First-principles data

Compound & Symmetry & System & Method & Result \\
\hline
In₃GaAl₄SbAs₇ & Pm & under biaxial strain of +2.4% in the (100) plane & HSE06 & a 7.116 Å; b-axis length 4.260 Å; length of lattice vector c 14.17 Å; ρ 4.606 g/cm³; average nearest-neighbor distance ⟨dNN⟩ 2.531 Å; smallest first-neighbour distance of arsenic 2.455 Å \\
Au₄Sn₃Sb & I4/mmm & - & r2SCAN & a 5.695 Å; length of lattice vector c 11.39 Å; ρ 11.38 g/cm³; average nearest-neighbor distance ⟨dNN⟩ 2.837 Å \\
C₄Si & R3m & -2.4% uniaxial deformation along [0001] & r2SCAN & a 2.776 Å; length of lattice vector c 33.42 Å; ρ 3.400 g/cm³; average nearest-neighbor distance ⟨dNN⟩ 1.592 Å; smallest first-neighbour distance of silicon 1.753 Å; largest Si–ligand distance in the first coordination shell 1.845 Å \\
Mg2Ti2Ir2InAl & P-4m2 & +1% biaxial strain in the (001) plane & HSE06 & a 4.478 Å; length of lattice vector c 6.272 Å; ρ 8.855 g/cm³; average nearest-neighbor distance ⟨dNN⟩ 2.707 Å; smallest first-neighbour distance of titanium 2.680 Å; largest Ti–ligand distance in the first coordination shell 3.166 Å \\